Simulation summary

Calculations on a free-standing (-111) film of 6 cation layers cut from monoclinic (P21/c) HfO2 (bare, doped with 1 Mg for Hf and 1 O vacancy per 44 Å² cell, dopants in the outermost cation layer) with r²SCAN+rVV10 (remark: not checked against measurements) yield an effective coordination number averaged over Mg sites of 3.9, an average bond length around magnesium of 2.041 angstrom, a mean QTAIM charge of Mg of 1.71 e, a separation of the closest Mg–V_O pair of 2.33 angstrom and a mean change in the vectors of bonds distant from the dopant sites of 0.01 angstrom.